Calculated properties

crystal & space group & case & method & result \\
\hline
FePt (iron platinum) & - & (110)-oriented film, roughly 8 angstroms thick & vdW-DF-cx & workfunction 4.89 eV \\
orthorhombic MoCo2B4 (molybdenum cobalt boride) & No. 71 & (001) surface plane, 6.2 Å thick film & PET-MAD-S 1.6 (machine-learned potential) & surface energy per unit area 2.46 J/m^2 \\